vdW-DF-cx gives a 2D slab of stannous oxide (+1% biaxial strain in its plane) an E$_{strained}$ − E$_{unstrained}$ of 0.636 meV/atom and a mean normal membrane stress (tension positive) of 0.450 N/m.
PBEsol predicts that rock salt sodium iodide (+1.2% biaxial strain in the (001) plane) has an E$_{strained}$ − E$_{unstrained}$ of 0.645 meV/atom and an average in-plane stress (σ$_{xx}$ + σ$_{yy}$)/2 (tensile > 0) of 0.457 GPa.
CHGNet 0.3.0+D3(BJ) (machine-learned potential) gives La$_4$O$_{12}$Ti$_3$ (R$\bar{3}$) (-2.25% biaxial strain in the (0001) plane, other dimensions held) an E$_{strained}$ − E$_{unstrained}$ of 15.02 meV/atom and an average in-plane stress (σ$_{xx}$ + σ$_{yy}$)/2 (tensile > 0) of -9.348 GPa.
PBE gives alpha-quartz GeO2 (P3121) (+1.2% biaxial strain in the (0001) plane) an E$_{strained}$ − E$_{unstrained}$ of 0.884 meV/atom and an average in-plane stress (σ$_{xx}$ + σ$_{yy}$)/2 (tensile > 0) of 0.820 GPa.